Computed values

Crystal	Case	Method	Remark	¹⁷O quadrupole coupling constant (C_Q) [MHz]	Quadrupolar asymmetry parameter η$_{Q}$
InGaZnO$_{4}$ (amorphous, low density, 5.53 g/cm³)	O atom (neighbours Zn at 2.03 Å (which has 4 O), In at 2.05 Å (4 O), In at 2.10 Å (5 O); 2.81 Å from the defect) at an O vacancy holding one H (charge +1; as H on metal; the missing O was bonded to 3 In and 1 Ga; nearest metals Ga at 1.9 Å, In at 2.3 Å, In at 2.4 Å, In at 2.5 Å and In at 3.0 Å)	HSE06 on r2SCAN geometries	such values missed their lab check; a learned potential made the glass	6.76	0.38
amorphous In-Ga-Zn oxide (In:Ga:Zn = 3:1:2)	O atom (neighbours Ga at 1.86 Å (which has 3 O), Zn at 1.89 Å (4 O), In at 2.12 Å (5 O); 2.38 Å from the defect) at an O vacancy holding one H (charge -1; as H on metal; the missing O was bonded to 2 In and 1 Ga; nearest metals In at 2.0 Å, In at 2.3 Å, Ga at 2.4 Å, Ga at 3.0 Å and Zn at 3.5 Å)	HSE06 on r2SCAN geometries	such values missed their lab check; a learned potential made the glass; metals trap two of the electrons, and in HSE06 such forms are almost never as stable as charge +1	4.37	0.21
amorphous In-Ga-Zn oxide (In:Ga:Zn = 1:1:2)	O atom (bonded to 2 Ga and 1 Zn; 3.17 Å from the defect) at an O vacancy holding one H (charge -1; as H on metal; the missing O was bonded to 1 In and 2 Zn; nearest metals Zn at 1.9 Å, Zn at 2.3 Å, Zn at 2.9 Å, In at 2.9 Å and Zn at 3.3 Å)	DFT-r2SCAN	such values missed their lab check; a learned potential made the glass; it may ionize in a larger cell; metals trap two of the electrons, and in HSE06 such forms are almost never as stable as charge +1; includes a lasting rearrangement of the glass	4.32	0.50